DFT results

Calculations on interstitial O near the interface of SiO2 on the polar faces of 4H-SiC (4.9 Å into the 4H-SiC from interface 2, the C face, (000-1), of 4H-SiC against SiO2, bonded to 1 C + 2 Si at charge +2, bonded to 3 Si at charge -2) with HSE06 (remark: one site in one model; this method missed its lab check) yield an isotropic HFCC (29Si) of the atom with the largest spin population, charge state -1 of -79.7 MHz.